Ca$_2$Ni$_6$SiB in R$\bar{3}$m; r2SCAN meta-GGA; nickel 3d occupation number per atom: 8.9; barycentre of the filled part of the Ni 3d band referenced to the Fermi energy: -1.90 eV; silicon 3p occupation number per atom: 3.5; barycentre of the filled part of the Si 3p band referenced to the Fermi energy: -3.67 eV; boron 2p occupation number per atom: 3.0; barycentre of the filled part of the B 2p band referenced to the Fermi energy: -4.04 eV
CaCoPtGe$_2$ in I$\bar{4}$m2; r2SCAN meta-GGA; cobalt 3d occupation number per atom: 7.9; barycentre of the filled part of the Co 3d band referenced to the Fermi energy: -1.98 eV; platinum 5d occupation number per atom: 9.0; barycentre of the filled part of the Pt 5d band referenced to the Fermi energy: -4.12 eV; germanium 4s occupation number per atom: 1.5; barycentre of the filled part of the Ge 4s band referenced to the Fermi energy: -9.26 eV
ordered Sr$_3$Mg$_{1.5}$Zn$_{0.5}$ in P2$_1$/m; r2SCAN meta-GGA; zinc 3d occupation number per atom: 10; barycentre of the filled part of the Zn 3d band referenced to the Fermi energy: -7.14 eV
Cu3Ni(OH)6Cl2 in R-3m; r2SCAN+U; hydrogen 1s occupation number per atom: 0.3; band center ε_1s − E$_{VBM}$ of occupied H states: -6.19 eV; chlorine 3p occupation number per atom: 5.6; band center ε_3p − E$_{VBM}$ of occupied Cl states: -1.61 eV
BaZn$_2$Sb$_2$ in Pnma; r2SCAN+rVV10; barium 5p occupation number per atom: 6.0; band center ε_5p − E$_{VBM}$ of occupied Ba states: -14.32 eV; zinc 3d occupation number per atom: 10; band center ε_3d − E$_{VBM}$ of occupied Zn states: -7.82 eV; antimony 5s occupation number per atom: 1.8; band center ε_5s − E$_{VBM}$ of occupied Sb states: -9.68 eV
La$_2$Co$_4$Ge$_3$Sb in P4mm; r2SCAN meta-GGA; antimony 5p occupation number per atom: 3.5; barycentre of the filled part of the Sb 5p band referenced to the Fermi energy: -3.75 eV
SrYPd2 in P4/mmm; r2SCAN meta-GGA; yttrium 4d occupation number per atom: 2.0; barycentre of the filled part of the Y 4d band referenced to the Fermi energy: -2.51 eV; palladium 4d occupation number per atom: 9.5; barycentre of the filled part of the Pd 4d band referenced to the Fermi energy: -3.10 eV
Au4Zn3 in I4/mmm; r2SCAN meta-GGA; gold 5d occupation number per atom: 9.8; barycentre of the filled part of the Au 5d band referenced to the Fermi energy: -4.75 eV; zinc 3d occupation number per atom: 10; barycentre of the filled part of the Zn 3d band referenced to the Fermi energy: -7.68 eV
LaY2InC in P4/mmm; r2SCAN meta-GGA; indium 5p occupation number per atom: 2.6; barycentre of the filled part of the In 5p band referenced to the Fermi energy: -1.04 eV; carbon 2p occupation number per atom: 3.3; barycentre of the filled part of the C 2p band referenced to the Fermi energy: -1.86 eV
CsLaMgBr$_6$ in P$\bar{3}$1c; r2SCAN+rVV10; cesium 5p occupation number per atom: 6.0; band center ε_5p − E$_{VBM}$ of occupied Cs states: -6.15 eV; lanthanum 5d occupation number per atom: 1.6; lanthanum 4f occupation number per atom: 0.2; band center ε_4f − E$_{VBM}$ of occupied La states: -0.44 eV; bromine 4p occupation number per atom: 5.6
Gd3Ni19B10 in C2/m; r2SCAN meta-GGA; boron 2p occupation number per atom: 2.7; barycentre of the filled part of the B 2p band referenced to the Fermi energy: -4.58 eV
BaDyIO$_6$ in P312; r2SCAN meta-GGA; barium 5p occupation number per atom: 5.9; band center ε_5p − E$_{VBM}$ of occupied Ba states: -10.20 eV; dysprosium 5d occupation number per atom: 1.2; band center ε_5d − E$_{VBM}$ of occupied Dy states: -2.48 eV; iodine 5p occupation number per atom: 1.4; band center ε_5p − E$_{VBM}$ of occupied I states: -5.60 eV
Th3AuC in Cmcm; r2SCAN meta-GGA; carbon 2p occupation number per atom: 3.0; barycentre of the filled part of the C 2p band referenced to the Fermi energy: -2.40 eV
Y$_3$Sc$_3$Ni in C2/m; r2SCAN meta-GGA; yttrium 4d occupation number per atom: 2.2; barycentre of the filled part of the Y 4d band referenced to the Fermi energy: -1.23 eV; scandium 3d occupation number per atom: 1.7; barycentre of the filled part of the Sc 3d band referenced to the Fermi energy: -1.03 eV; nickel 3d occupation number per atom: 8.8; barycentre of the filled part of the Ni 3d band referenced to the Fermi energy: -2.32 eV
MnIr$_2$Al$_8$ in Immm; r2SCAN meta-GGA; manganese 3d occupation number per atom: 6.0; barycentre of the filled part of the Mn 3d band referenced to the Fermi energy: -2.27 eV; iridium 5d occupation number per atom: 8.2; barycentre of the filled part of the Ir 5d band referenced to the Fermi energy: -3.78 eV; aluminum 3p occupation number per atom: 2.2; barycentre of the filled part of the Al 3p band referenced to the Fermi energy: -4.55 eV
Nb$_4$VMo in P$\bar{3}$m1; r2SCAN meta-GGA; niobium 4d occupation number per atom: 4.3; barycentre of the filled part of the Nb 4d band referenced to the Fermi energy: -1.85 eV; vanadium 3d occupation number per atom: 3.8; barycentre of the filled part of the V 3d band referenced to the Fermi energy: -1.37 eV; molybdenum 4d occupation number per atom: 5.3; barycentre of the filled part of the Mo 4d band referenced to the Fermi energy: -1.92 eV
LuNiGa2 in Cmcm; r2SCAN meta-GGA; lutetium 5d occupation number per atom: 2.3; barycentre of the filled part of the Lu 5d band referenced to the Fermi energy: -2.81 eV; lutetium 4f occupation number per atom: 14; barycentre of the filled part of the Lu 4f band referenced to the Fermi energy: -4.77 eV; nickel 3d occupation number per atom: 8.8; barycentre of the filled part of the Ni 3d band referenced to the Fermi energy: -2.03 eV
Cu$_7$Au$_3$Ga$_4$ in C2/m; r2SCAN meta-GGA; gallium 4p occupation number per atom: 2.6; barycentre of the filled part of the Ga 4p band referenced to the Fermi energy: -4.03 eV
SrNi$_6$Ge$_4$ in P$\bar{6}$m2; r2SCAN meta-GGA; nickel 3d occupation number per atom: 8.9; barycentre of the filled part of the Ni 3d band referenced to the Fermi energy: -2.11 eV; germanium 4s occupation number per atom: 1.5; barycentre of the filled part of the Ge 4s band referenced to the Fermi energy: -9.35 eV; germanium 4p occupation number per atom: 3.1; barycentre of the filled part of the Ge 4p band referenced to the Fermi energy: -3.96 eV
Zn$_6$InGa$_8$ in R$\bar{3}$; r2SCAN meta-GGA; gallium 4s occupation number per atom: 1.3; barycentre of the filled part of the Ga 4s band referenced to the Fermi energy: -6.08 eV; gallium 4p occupation number per atom: 2.4; barycentre of the filled part of the Ga 4p band referenced to the Fermi energy: -4.04 eV
Rb$_3$K$_2$AtO$_6$ in C2/m; r2SCAN meta-GGA; rubidium 4p occupation number per atom: 5.9; band center ε_4p − E$_{VBM}$ of occupied Rb states: -9.95 eV; potassium 3p occupation number per atom: 6.0; band center ε_3p − E$_{VBM}$ of occupied K states: -11.81 eV; astatine 6p occupation number per atom: 1.6; band center ε_6p − E$_{VBM}$ of occupied At states: -4.62 eV
BaLa$_2$FeN$_4$ in Cmcm; r2SCAN meta-GGA; barium 5p occupation number per atom: 5.9; barycentre of the filled part of the Ba 5p band referenced to the Fermi energy: -13.34 eV; lanthanum 5d occupation number per atom: 1.5; barycentre of the filled part of the La 5d band referenced to the Fermi energy: -2.41 eV; lanthanum 4f occupation number per atom: 0.2; barycentre of the filled part of the La 4f band referenced to the Fermi energy: -1.64 eV
La$_5$Rh$_2$Bi in I4/mcm; r2SCAN meta-GGA; bismuth 6s occupation number per atom: 1.6; barycentre of the filled part of the Bi 6s band referenced to the Fermi energy: -11.04 eV; bismuth 6p occupation number per atom: 3.6; barycentre of the filled part of the Bi 6p band referenced to the Fermi energy: -2.64 eV
Ba$_2$Pd$_6$Sb in C2/m; r2SCAN meta-GGA; antimony 5p occupation number per atom: 3.6; barycentre of the filled part of the Sb 5p band referenced to the Fermi energy: -3.66 eV
CaBi$_2$ in Cmcm; r2SCAN+rVV10; bismuth 6s occupation number per atom: 1.9; barycentre of the filled part of the Bi 6s band referenced to the Fermi energy: -10.91 eV; bismuth 6p occupation number per atom: 3.7; barycentre of the filled part of the Bi 6p band referenced to the Fermi energy: -2.55 eV
Mg$_2$Pd$_6$BP in P$\bar{1}$; r2SCAN meta-GGA; palladium 4d occupation number per atom: 9.3; barycentre of the filled part of the Pd 4d band referenced to the Fermi energy: -3.51 eV; boron 2p occupation number per atom: 2.5; barycentre of the filled part of the B 2p band referenced to the Fermi energy: -4.72 eV; phosphorus 3p occupation number per atom: 3.7; barycentre of the filled part of the P 3p band referenced to the Fermi energy: -5.12 eV
CaIr$_2$O$_6$ in P$\bar{3}$1m; r2SCAN meta-GGA; iridium 5d occupation number per atom: 6.4; band center ε_5d − E$_{VBM}$ of occupied Ir states: -4.19 eV; oxygen 2p occupation number per atom: 4.9; band center ε_2p − E$_{VBM}$ of occupied O states: -4.11 eV
Rb$_4$CaU$_3$S$_{12}$ in Im$\bar{3}$m; r2SCAN+rVV10; rubidium 4p occupation number per atom: 6.0; band center ε_4p − E$_{VBM}$ of occupied Rb states: -10.19 eV; uranium 6d occupation number per atom: 3.0; uranium 5f occupation number per atom: 2.8; band center ε_5f − E$_{VBM}$ of occupied U states: -1.65 eV; sulfur 3p occupation number per atom: 4.5
CaW2O6 in C2/m; r2SCAN+U; tungsten 5d occupation number per atom: 3.2; band center ε_5d − E$_{VBM}$ of occupied W states: -4.88 eV; oxygen 2p occupation number per atom: 5.0; band center ε_2p − E$_{VBM}$ of occupied O states: -4.19 eV
Li$_2$PdTeO$_6$ in Pnn2; r2SCAN meta-GGA; oxygen 2p occupation number per atom: 5.0; band center ε_2p − E$_{VBM}$ of occupied O states: -2.93 eV
C$_{12}$H$_{12}$CuN$_{10}$O$_6$ in P$\bar{1}$; r2SCAN+rVV10; copper 3d occupation number per atom: 9.3; band center ε_3d − E$_{VBM}$ of occupied Cu states: -2.09 eV; carbon 2p occupation number per atom: 2.8; band center ε_2p − E$_{VBM}$ of occupied C states: -5.24 eV; oxygen 2p occupation number per atom: 4.5; band center ε_2p − E$_{VBM}$ of occupied O states: -3.53 eV
Sr$_6$Lu$_2$Al$_4$O$_{15}$ in C2; r2SCAN meta-GGA; oxygen 2p occupation number per atom: 5.2; band center ε_2p − E$_{VBM}$ of occupied O states: -1.60 eV